Calculated properties

the pre-reaction complex of the gas-phase protonolysis V(N(CH3)2)4 + HCOOH → V(N(CH3)2)3(HCOO) + HN(CH3)2 (multiplicity: doublet) was studied in ωB97X-D3(BJ), where its r_V–N (bond cleaved in the reaction) equals 1.91 Å, its Mayer bond order of the V–N bond broken in the reaction equals 0.79, its r_H–O (bond cleaved in the reaction) equals 1.04 Å, its Mayer bond order of the H–O bond broken in the reaction equals 0.82, its V–O distance (bond formed in the reaction) equals 3.78 Å and its Mayer bond order of the new V–O bond made by the reaction equals 0.00.